Calculations on Co3Ga surface alloy on Co(0001), confined to the top layer with RPBE (remark: the added element's arrangement is assumed) yield a d-band centre of top-layer Co relative to the Fermi level of -1.43 eV.